First-principles data

Formula & Space group & Functional & Result \\
\hline
PtNiAl$_2$ & Fm$\bar{3}$m & TPSS & electronic density of states near the Fermi level (within about 0.2 eV) 0.379 states/eV per atom; mean carrier speed at the Fermi energy 8.140 10⁵ m/s \\
SrLaCuGa & F$\bar{4}$3m & PET-MAD-S 1.6 (machine-learned potential) & bulk elastic modulus 43 GPa \\
CdSb$_2$ & P4$_3$2$_1$2 & GGA-PBEsol & hole effective mass (harmonic mean over directions) 0.363 m₀; Hill-averaged shear modulus G$_H$ 15.80 GPa; isotropic Young's modulus in the Voigt–Reuss–Hill (VRH) scheme 41.68 GPa; single-crystal elastic constant C11 54.16 GPa; single-crystal elastic constant C12 31.97 GPa \\
ordered GaAs$_{0.2}$Sb$_{0.8}$ & I$\bar{4}$m2 & GGA-PBEsol & mean atomic volume 27.3 Å3/atom \\